| formula | symmetry | case | method | computed E_gap [eV] |
|---|---|---|---|---|
| (110)-oriented monoclinic Sr3Al2Ge4 surface | C2/m | thickness t = 11.8 Å | DFT-HSE06 | 0.00 |
| TaIrNiZn | I-4m2 | (100) surface, 3.9 Å film | DFT-HSE06 | 0.00 |
| monoclinic InSbS2Se | P21/m | - | HSE06+D3 | 1.99 |
| KCuSe | P63/mmc | (11-20) surface, 4.1 Å film | HSE12s | 2.73 |